DFT results

We ran r²SCAN+rVV10//rev-vdW-DF2 on Co(CO)₃(NO)(g) + 2 SiH₂Cl₂(g) = CoSi₂(s) + 3 CO(g) + NO(g) + 4 HCl(g) (remark: this method missed its lab check, putting depositions too far uphill) and found that its electronic reaction energy is 5.32 eV, its reaction free energy with each gas at 1 bar (200 °C) is 1.98 eV, its reaction free energy with each gas at 1 bar (300 °C) is 1.34 eV and its reaction free energy with each gas at 1 bar (400 °C) is 0.71 eV.